Computed values

| crystal | symmetry | case | functional | result |
|---|---|---|---|---|
| Zn3Hg2SSe4 | R3m, No. 160 | +1.2% biaxial strain in the (11-20) plane | GW (G0W0@r2SCAN) | calculated min. direct gap 0.599 eV |
| Al2CuAgO4 | P-6m2, No. 187 | +0.5% biaxial strain in the (0001) plane | r2SCAN0 | calculated min. direct gap 4.385 eV |
| ScI3 | R-3 | +3% biaxial strain in the (0001) plane | GGA-PBEsol | calculated min. direct gap 2.148 eV |
| Cd2RaP2 | P-3m1, No. 164 | - | HSE06 | calculated min. direct gap 1.202 eV; direction-averaged hole mass m_h (harmonic mean) 0.195 m₀ |